Calculated properties

interstitial Cu near the a-HfO2/a-InGaZn4O7 interface, depth 1.7 Å in amorphous InGaZn4O7 measured from interface 2, bonds to 4 O in the +3 charge state and to 3 O and 2 Zn in the +1 state by HSE06 (remark: one site in one model; the glass itself may hold the carrier; includes a wider rearrangement of the stack; the defect moves or rebonds away from this site; its depth differs with its charge; includes rebonding) -> Franck–Condon (vertical) transition level from charge +3 to +2, above E_v of a-InGaZn4O7 2.04 eV, E_relax after vertical transition (+3 → +2) 1.36 eV, configuration-coordinate difference ΔQ between the +3 and +2 charge states 36.8 amu^½ Å